DFT results

ωB97M-V//ωB97X-D3(BJ) run on gas-phase dissociation TiH(vinyl)3⁺ (rearranged) → Ti(vinyl)3⁺ + H (remark: not checked against measurements) finished: dissociation energy at 0 K = 3.02 eV